According to PBEsol, Ge23Se (#1) (middle pair) (remark: doubtful: the cells may differ in a second way, such as a distortion that only some of them made, so their differences needn't come from the stated change) has a pair binding energy (negative = bound) of -0.240 eV.

At the PBEsol level, the (100) surface of CeRuAsO (#129) (8.1 Å film) shows a density of electronic states g(E) within roughly 0.2 eV on either side of the Fermi level of 1.661 states/eV per atom, a spin polarization P close to the Fermi level of 63.10 % and a largest single-site spin moment (m_max) of 0.464 Bohr magnetons.

According to PBEsol, the (11-20) surface of SrLaPd2As2 (#164) (8.6 Å film) has a workfunction of 3.98 eV.

At the HSE06 level, the (010) surface of CdZn4S3Te2 (#44) (8.1 Å film) shows a theoretical minimum vertical band gap of 1.827 eV.

At the HSE06 level, SrMg2V2O8 (R3m) shows an enthalpy of formation of -2.58 eV per atom.

According to PBEsol, MgScNi (Cmcm) has an atomic volume of 18.3 Å^3/atom.

At the HISS level, the (110) surface of Cd3HgO4 (#31) (9.6 Å film) shows an ionisation energy of 7.20 eV.

According to r2SCAN+rVV10, the (110) surface of Pd2In (#12) (14.7 Å film) has a workfunction of 4.47 eV.

According to HSE06+D3(BJ), a free-standing 2D crystal of In2Ga4Te3S3 (#8) (1 layer) (remark: doubtful) has an electron affinity χ of 3.83 eV.

At the LDA+U level, a substitutional selenium impurity at the germanium site (SeGe) in magnesium germanium diarsenide (#122) (1 in 8) shows a theoretical largest gap near E_F of 0.290 eV and a theoretical HOMO-LUMO energy gap ΔE_HL of 0.290 eV.

According to r2SCAN+D3(BJ), a neutral indium vacancy (VIn) (5-fold site) in CaPd2In7 (#139) (30-atom cell, from the pure elements) has an E_f of 1.42 eV.

At the r2SCAN+D3(BJ) level, a substitutional bismuth impurity at the selenium site (BiSe) (site 6 of 6) in InSe3 (#1) (2.78% Bi) shows an a of 4.089 Å, a lattice parameter b of 7.049 Å, a unit-cell parameter c of 8.998 Å, a mean dopant–neighbour distance over the 2 closest atoms of 2.719 Å and a per-atom volume change ΔV/V_0 of 0.988 %.